Calculated properties

With HSE06, we obtain for a pair made of a hafnium-for-aluminum substitution and a silicon-for-aluminum substitution (HfAl–SiAl) in θ-aluminum(III) oxide in C2/m (charge -1, spin 1/2, on the Al site with 4 O at a mean 1.77 Å and the Al site with 6 O at a mean 1.93 Å, about Cs symmetry, nucleus: Al with 4 O at 1.76 to 1.81 Å, 2.98 Å from the atom with the most spin, mean of 2 alike) a ²⁷Al quadrupolar coupling constant of -5.55 MHz, a η_Q of 0.71, a net spin within the atom's Voronoi cell of 0.162 electrons, a s-orbital spin population in the atom's PAW sphere of 0.007 electrons, a local p-channel spin population (PAW-sphere projection) of 0.021 electrons and a d-projected spin magnetization within the atom's PAW sphere of 0.016 electrons.

Calculations on a pair made of a silicon-for-aluminum substitution and a missing nitrogen atom (SiAl–VN) in wurtzite aluminium nitride (charge -1, spin 1/2, about Cs symmetry, nucleus: Al with 3 N at 1.93 to 1.95 Å, 2.71 Å from the atom with the most spin, mean of 2 alike) with HSE06 (remark: the sign means little, as η is near 1) yield a ²⁷Al quadrupolar coupling constant of 6.00 MHz and a η_Q of 0.96.